Simulation summary

orthorhombic TiNi5 (space group Cmmm), ε = -3% along [001], all other strain components zero
functional: MACE-MPA-0 (machine-learned potential)
remark: without LO-TO splitting
highest optical phonon frequency at Γ: 282 cm-1